cubic molybdenum in Im-3m, #229, cleavage fracture on a (100) plane decorated with Rh_Mo substitutional defects, 2.52 Rh per nm² or 1 per 4 primitive cells of the plane, neutral cell, cut between atomic planes 1.58 Å apart; r2SCAN+rVV10 on r2SCAN geometries (remark: not checked against measurements; r2SCAN probably overstates the clean faces' magnetism); change in rigid work of separation per Rh atom relative to the pure crystal -1.91 eV; ideal cleavage strength (rigid separation, estimated at the opening where the r2SCAN stress peaks) 40.3 GPa; relative change in cohesive strength vs. the pure crystal (estimated at the r2SCAN peak-stress separation) -9.6 %